{"formula": "CaLa3Pt2Si2", "sg": "Pm, monoclinic", "xc": "GGA-PBEsol", "E_form [eV per atom]": -0.87}
{"formula": "NiPO4", "sg": "I41md, tetragonal", "xc": "TM", "remark": "doubtful: it includes the strain energy of another functional's geometry", "E_form [eV per atom]": -1.46}
{"formula": "CdMgZn4O6", "sg": "Cm, monoclinic", "xc": "GGA-PBEsol", "E_form [eV per atom]": -1.60}
{"formula": "Al2Se5", "sg": "C2/m, monoclinic", "case": "2D form, thickness 1 layer", "xc": "LDA", "remark": "doubtful: it includes the strain energy of another functional's geometry", "E_form [eV per atom]": -0.53}
{"formula": "Y2PdSe", "sg": "R-3m", "xc": "TM", "remark": "doubtful: it includes the strain energy of another functional's geometry", "E_form [eV per atom]": -1.22}
{"formula": "MnFe3Ni2", "sg": "P4mm", "xc": "GGA-PBEsol", "E_form [eV per atom]": 0.12}
{"formula": "SiGeS4", "sg": "P21, monoclinic", "xc": "rVV10", "E_form [eV per atom]": -0.58}
{"formula": "La2Pd4As3Te", "sg": "P-4m2", "xc": "rev-vdW-DF2", "remark": "doubtful: it includes the strain energy of another functional's geometry", "E_form [eV per atom]": -0.82}
{"formula": "Sc5PdGa4", "sg": "P4/mmm", "xc": "r2SCAN+SOC", "E_form [eV per atom]": -0.72}
{"formula": "YInGa2Al2N6", "sg": "C2, monoclinic", "xc": "GGA-PBEsol", "E_form [eV per atom]": -0.88}
{"formula": "LaRu2NiGa4", "sg": "R-3m", "xc": "GGA-PBEsol", "E_form [eV per atom]": -0.43}
{"formula": "Ag2V3S6Te", "sg": "P-62m", "xc": "HSE", "remark": "doubtful: it includes the strain energy of another functional's geometry", "E_form [eV per atom]": -0.82}
{"formula": "Ta3Mo3C5N", "sg": "P2", "xc": "GGA-PBEsol", "E_form [eV per atom]": -0.39}
{"formula": "Hf2Ti4In2C", "sg": "I4/mmm", "xc": "HSE", "remark": "doubtful: it includes the strain energy of another functional's geometry", "E_form [eV per atom]": -0.37}
{"formula": "TiAl3-type TaNi3", "xc": "GGA-PBEsol", "E_form [eV per atom]": -0.39}
{"formula": "MoGeO4", "sg": "I41md", "xc": "GGA-PBEsol", "E_form [eV per atom]": -1.75}
{"formula": "Cu2AlGaSeTe3", "sg": "Cm, monoclinic", "xc": "GGA-PBEsol", "E_form [eV per atom]": -0.29}
{"formula": "Hf2TaIr", "sg": "P4/mmm, tetragonal", "xc": "r2SCAN+rVV10", "E_form [eV per atom]": -0.49}
{"formula": "Ta2TiFe3As3", "sg": "Amm2", "xc": "PET-OMat-S (machine-learned potential)", "E_form [eV per atom]": -0.43}
{"formula": "PbSn2Te3", "sg": "Immm", "xc": "rev-vdW-DF2", "remark": "doubtful: it includes the strain energy of another functional's geometry", "E_form [eV per atom]": -0.34}
{"formula": "CuZrP2", "sg": "P4/nmm, tetragonal", "xc": "BLYP", "remark": "doubtful: it includes the strain energy of another functional's geometry", "E_form [eV per atom]": -0.61}
{"formula": "CuPt-ordered In2PAs", "sg": "R3m", "xc": "LDA", "remark": "doubtful: it includes the strain energy of another functional's geometry", "E_form [eV per atom]": -0.20}
{"formula": "Ca2LaYIr2Zn2", "sg": "C2, monoclinic", "xc": "optB88-vdW", "remark": "doubtful: it includes the strain energy of another functional's geometry", "E_form [eV per atom]": -0.54}
{"formula": "HfZrCN", "sg": "I-4m2, tetragonal", "xc": "r²SCAN", "E_form [eV per atom]": -1.57}